First-principles data

At the CCSD(T)//ωB97X-D3(BJ) level, the gas-phase dissociative ionization e⁻ + Co(allyl)(CO)2 → Co(allyl)(CO) + CO⁺ + 2 e⁻ (remark: not checked against measurements; some of this molecule's thresholds have a large triples correction) shows a thermochemical onset at 0 K of 16.17 eV.